Calculated properties

RhAsO4 in I41md, (101) face, a half layer of As termination above O, from the bulk band edges
functional: r2SCAN meta-GGA
conduction band minimum below the vacuum level: 6.2 eV

half-Heusler ScNiSb, (111) face, Sb termination above Ni, from the bulk band edges
functional: r2SCAN meta-GGA
conduction band minimum below the vacuum level: 4.6 eV